Computed values

[r2SCAN+rVV10] Sb2XeF12 (space group P21, #4): electron mass (at 4° from the normal to the bc plane) = 3.7 m_e, electron mass (along b) = 7.0 m_e, electron mass (at 4° from c) = 9.6 m_e
[r2SCAN+rVV10] C15H15N5O3Zn (space group P-1, #2): electron mass (at 10° from a) = 9.3 m_e, electron mass (at 8° from [01−1]) = 30 m_e